* clean (110) surface of In0.5Ga0.5As, C atom (bonded to H and 2 O) of intact adsorbed HCOOH, coverage 0.69 per nm²: r²SCAN ΔSCF on r²SCAN+rVV10 geometries (remark: its lab check passed, but had no case like this; the alloy is an ordered stand-in; less sure, as electrons probably drifted into a level that the hole pulls down) binding energy Eb of the carbon 1s level with respect to the vacuum level of the surface without adsorbates (calibrated to one measured line) 293.30 eV
* MoF6* dissociation into MoF5* and F* on Si-terminated Mo3Si(110) with 7.4 preadsorbed Cl atoms per nm², 1.35 nm² cell: harmonic transition-state theory on RPBE//rev-vdW-DF2 (remark: the layer rearranges into a higher form than its reference, and a lower one may exist; any barrier to entering the layer is left out; may be too fast, as any rise to the separated fragments isn't counted) base-10 logarithm of the reaction probability per incident gas molecule at 300 °C, if not blocked by the layer -7.6
* amorphous In-Zn-O with In:Zn = 5:1, O atom (bonded to 3 In and 1 Zn; 2.56 Å from the defect) at an O vacancy holding two H (charge 0; as two H on metals; the missing O was bonded to 3 In; nearest metals In at 2.0 Å, In at 2.1 Å, In at 2.2 Å, In at 3.3 Å and Zn at 3.3 Å): HSE06 on r²SCAN geometries (remark: such values missed their lab check; a learned potential made the glass) ¹⁷O quadrupolar coupling constant C_Q -2.12 MHz
* Ge dangling bond (backed by two Ge and one Si) with added Cl near the interface of SiO2 on relaxed Si0.25Ge0.75(001), 0.5 Å into the Si0.25Ge0.75 from interface 2: r2SCAN (remark: one site in one model; the site was built around H, so may be tight; a lower structure may be missing; not checked against measurements) binding energy of Cl relative to a free Cl atom (positive if bound), charge state 0 before and after binding 3.48 eV, Cl binding energy Eb (free-atom reference, EF at the Si0.25Ge0.75 VBM, positive = bound) 3.48 eV, Cl removal energy referenced to the free atom at EF = (Ec + Ev)/2 of Si0.25Ge0.75 (positive if bound) 3.38 eV, binding energy with respect to free atomic chlorine for a Fermi level at the Si0.25Ge0.75 conduction-band edge (positive means favourable) 3.14 eV